Simulation summary

| Crystal | Case | Functional | Remark | ICOHP(H-O), mean for added H bonded to 1 O [eV] | ICOBI-derived mean bond order of H–O bonds formed by added H having 1 O in the first coordination shell |
|---|---|---|---|---|---|
| hydroxylated α-Al₂O₃(0001) with 15.3 bridging OH/nm², after adsorption of 2.9 HF/nm² | surface unit cell of 1.37 nm² | r²SCAN+rVV10 | a rebuilt layer, which a real surface needn't reach; from a provisional projection | -9.29 | 0.77 |
| initially bare m-HfO₂(1̄11) after adsorption of 6.9 HBr/nm² | surface unit cell of 1.31 nm² | r²SCAN+rVV10 | a rebuilt layer, which a real surface needn't reach; from a provisional projection | -8.66 | 0.69 |
| surface-hydroxylated m-ZrO₂(1̄11) having 4.5 bridging hydroxyls (OH) per nm² and then taking up 1.5 HF/nm² | surface unit cell of 1.33 nm² | r²SCAN+rVV10 | a rebuilt layer, which a real surface needn't reach; from a provisional projection | -9.08 | 0.78 |